W2TaS6 (No. 8), N substituting for S (N_S) (site 1 of 6), 1 in every 30 substituted by MACE-MPA-0 (machine-learned potential) (remark: doubtful: it includes the strain energy of another functional's geometry) → ΔE_sub 1.7 eV